{"compound": "VSi2", "space_group": "P6222", "system": "F trapped at a vacancy of Si, F next to 2 V and 4 Si", "method": "r2SCAN meta-GGA", "remark": "not checked against measurements", "interstitial F–vacancy binding energy without zero-point correction (positive = attractive) [eV]": 3.10, "interstitial F–vacancy binding energy including zero-point energy (positive = attractive) [eV]": 3.13}